Simulation summary

We ran DFT (r2SCAN) on K3GaWN4 [Pnna] and found that its ΔH_f is -0.49 eV per atom.
When AcSc11Te12 [C2/m] (non-spin-polarized) is calculated with r²SCAN+rVV10, the volume is 26.3 A^3/atom.